Calculated properties

| formula | symmetry | theory | result |
|---|---|---|---|
| monoclinic CaGe(PO4)2 | C2/m | HSE | ion-clamped dielectric constant 2.79; real part of the refractive index 1.67; double refraction 0.022; R (below E_g) 0.063; electronic polarisability 12.3 Å³ per formula unit |
| monoclinic Sr3MoO6 | C2/m | r²SCAN | band center of the strongest IR absorption 522 cm^-1; I_IR of the strongest band 1871 km/mol; sum of IR intensities 11451 km/mol; highest polar LO phonon frequency 725 cm^-1 |